formula, system, method, remark, result
substitutional chlorine impurity (Cl_O) in an amorphous oxide of In and Ga in the atomic ratio 1:5, site average, HISS, a learned potential made the glass; not checked against measurements; a lower hop is often missed; one hop doesn't show how mobile it is; the sites that gave a value needn't be typical, "minimum single-hop activation energy for Cl migration, q = +1 2.27 eV"
(N2)_i in low-density a-InGaZnO4 (ρ = 5.24 g cm⁻³), average over sites adjacent to voids, r2SCAN, a learned potential made the glass; not checked against measurements; a lower hop is often missed; one hop doesn't show how mobile it is; the sites that gave a value needn't be typical, "smallest site-to-site hopping barrier of N2 (one hop, charge 0) 1.69 eV"